According to transition-state theory on RPBE//r²SCAN+rVV10, the reaction Si3H8(g) + H* → SiH3* + Si2H6(g) (exchange with a surface group; the molecule's Si atom gives one of its own H atoms to the leaving group, and takes the surface's) at a surface Si atom on H-covered Si(001)-2×1, strained by −1.5% in its plane (2.29 nm² cell) (remark: not checked against measurements; a higher saddle may lie on the way) has a common logarithm of the barrier-crossing frequency per free site, in s⁻¹, from the gas at 1 Torr and 400 °C of -13.1, a common logarithm of the barrier-crossing frequency per free site, in s⁻¹, from the gas at 1 Torr and 600 °C of -9.7, a common logarithm of the barrier-crossing frequency per free site, in s⁻¹, from the gas at 1 Torr and 800 °C of -7.6 and a common logarithm of the barrier-crossing frequency per free site, in s⁻¹, from the gas at 1 Torr and 1000 °C of -6.1.

At the transition-state theory on rev-vdW-DF2//r²SCAN+rVV10 level, the reaction Ge2H6(g) → GeH3* + GeH3* (dissociative adsorption) at the two atoms of one dimer (bare Ge and bare Ge) on otherwise H-covered Ge(001)-2×1 (2.56 nm² cell) (remark: r2SCAN+rVV10 missed its lab check on barriers) shows a common logarithm of the barrier-crossing frequency per free site, in s⁻¹, from the gas at 1 Torr and 300 °C of -2.3, a common logarithm of the barrier-crossing frequency per free site, in s⁻¹, from the gas at 1 Torr and 400 °C of -1.7, a common logarithm of the barrier-crossing frequency per free site, in s⁻¹, from the gas at 1 Torr and 500 °C of -1.2, a log10(k/s⁻¹) from the adsorbed state at 300 °C of 4.9, a log10(k/s⁻¹) from the adsorbed state at 400 °C of 6.1 and a log10(k/s⁻¹) from the adsorbed state at 500 °C of 6.9.

According to transition-state theory on HSE06-D3(BJ)//r²SCAN+rVV10, the reaction O-H* + BBr3 → O-BBr2* + HBr (first ligand exchange) on α-cristobalite SiO2(101) with 4.9 single silanols per nm² (1.63 nm² cell) (remark: r2SCAN+rVV10 missed its lab check on barriers) has a common logarithm of the barrier-crossing frequency per free site, in s⁻¹, from the gas at 1 Torr and 400 °C of 4.2, a log10(k/s⁻¹) from the adsorbed state at 100 °C of 8.6, a log10(k/s⁻¹) from the adsorbed state at 200 °C of 9.4, a log10(k/s⁻¹) from the adsorbed state at 300 °C of 9.9 and a log10(k/s⁻¹) from the adsorbed state at 400 °C of 10.3.

According to transition-state theory on HSE06-D3(BJ)//r²SCAN+rVV10, the etch step (*GeH)(*Si)2SiF + HF(g) → (*Si)2SiF2 + *GeH2 (HF breaking the Si-Ge dimer bond) on H-terminated Si0.5Ge0.5(100)-(2×1) with one H per dimer atom (target Si bound before the step to F at 1.62 Å, Ge at 2.46 Å and two Si neighbours at 2.35 and 2.36 Å, 2.46 Å bond severed, in-plane cell area 1.22 nm²) (remark: r2SCAN+rVV10 missed its lab check on barriers; one random arrangement of the alloy) has a log10 of the elementary-step rate per free surface site in s⁻¹ from the gas at p = 1 Torr and T = 25 °C of -15.5, a log10 of the elementary-step rate per free surface site in s⁻¹ from the gas at p = 1 Torr and T = 250 °C of -7.5, a log10 of the elementary-step rate per free surface site in s⁻¹ from the gas at p = 1 Torr and T = 600 °C of -3.1, a log10(k/s⁻¹) for barrier crossing from the adsorbed state at 25 °C of -11.0, a log10(k/s⁻¹) for barrier crossing from the adsorbed state at 250 °C of -0.8 and a log10(k/s⁻¹) for barrier crossing from the adsorbed state at 600 °C of 4.6.

At the transition-state theory on HSE06-D3(BJ)//r²SCAN+rVV10 level, the etch step CHF3(g) → CF2 (near the surface, with no covalent bond to it) + F (on 1 Hf) + H (on 1 O) (CHF3 breaking its C-F bond) on bare amorphous HfO2 (1.19 nm² cell) (remark: not checked against measurements; one patch of a glass that a learned potential made) shows a log10 of the gas-surface reaction rate per open site in s⁻¹ at 1 Torr and 250 °C, gas phase as the initial state of 3.9, a log10 of the gas-surface reaction rate per open site in s⁻¹ at 1 Torr and 600 °C, gas phase as the initial state of 3.4, a log10(k/s⁻¹) from the adsorbed state at 25 °C of 4.5, a log10(k/s⁻¹) from the adsorbed state at 250 °C of 8.1 and a log10(k/s⁻¹) from the adsorbed state at 600 °C of 10.0.

At the transition-state theory on r²SCAN+rVV10 level, the etch step *Al + *NH2 + HI(g) → *Al-I + NH3(g) (HI turning NH2 into NH3) on slab of AlN(0001) with NH3 on one quarter of the topmost Al atoms and NH2 on all the others (1.00 nm² slab model) (remark: not checked against measurements; a higher saddle may lie on the way; the polar slab has an unscreened field; the products lie above the transition state; the saddle covers only a later part of the step; the saddle may be that of another motion) shows a log10 of the elementary-step rate per free surface site in s⁻¹ from the gas at p = 1 Torr and T = 25 °C of -0.5, a log10 of the elementary-step rate per free surface site in s⁻¹ from the gas at p = 1 Torr and T = 250 °C of 0.6, a log10 of the elementary-step rate per free surface site in s⁻¹ from the gas at p = 1 Torr and T = 600 °C of 1.2, a barrier-crossing rate constant from the first point on the reaction path at 25 °C, expressed as log10(k/s⁻¹) of 6.7 and a barrier-crossing rate constant from the first point on the reaction path at 250 °C, expressed as log10(k/s⁻¹) of 9.4.